First-principles data

cubic Ca<sub>3</sub>Ni<sub>4</sub>In<sub>4</sub> in I-43m, (100) surface plane, terminated by 2 Ni, with 2 In beneath and, on the other side, terminated by 3 Ca, with 2 Ni beneath / r²SCAN / mean surface energy 1.19 J/m² / mean tensile surface stress averaged over directions 0.2 N/m
AgC6F5 in Cmcm, O on F's site, site 8g at 0.24 0.4 0.25 / r²SCAN+rVV10 with HSE06 band edges / zero phonon line (electron capture at charge 0) 2.11 eV / relaxation energy (electron capture at charge 0) 0.39 eV / mean phonon energy (electron capture at charge 0) 107 meV / classical barrier to nonradiative capture (electron capture at charge 0) 1.87 eV / emission peak if radiative (electron capture at charge 0) 1.72 eV / emission width at 300 K (electron capture at charge 0) 0.49 eV
monoclinic HfO<sub>2</sub>, Sn substitutional on Hf neighboring a S substitutional on O / HSE (remark: S_O–Sn_Hf(+8) has rearranged away from the named sites; the host may rearrange around S_O–Sn_Hf(+8); S_O–Sn_Hf(+8) may not be converged; a level of S_O–Sn_Hf may be missing; shallow levels aren't counted) / highest stable charge 8 e
monoclinic Y<sub>3</sub>ONS<sub>2</sub> in C2/m, O-on-S antisite defect, 4i site at (0.22, 0, 0.15) / DD-RSH-CAM / transition level above valence band (+1/0) 0.86 eV / transition level below conduction band (+1/0) 2.94 eV
rhombohedral ZnAlSbTe in R3m, Al-on-Zn antisite defect / r²SCAN+rVV10 with HSE06 band edges / transition level above valence band (+1/-1) 1.77 eV / transition level below conduction band (+1/-1) 0.28 eV
2H-WS2 in P63/mmc, interstitial Mg, in the growth that favours it most / r²SCAN+rVV10 with HSE06 band edges (remark: further charges may be stable) / formation energy with Fermi level at valence band top (charge +2) 0.88 eV / formation energy with Fermi level at valence band top (charge +1) 2.11 eV / formation energy with Fermi level at valence band top (charge 0) 3.57 eV
tetragonal Mg<sub>2</sub>SnSiP<sub>4</sub> in I-4, Pr substitutional on Mg, Wyck. 2c, x/a = 0, y/b = 0.5, z/c = 0.25 / HSE (remark: 4f levels left out) / transition level above valence band (+1/0) 2.12 eV / transition level below conduction band (+1/0) 0.22 eV / transition level above valence band (0/-1) 2.16 eV / transition level below conduction band (0/-1) 0.18 eV
cubic SrMn<sub>7</sub>O<sub>12</sub> in Im-3 / r²SCAN+U / calculated band gap 0.00 eV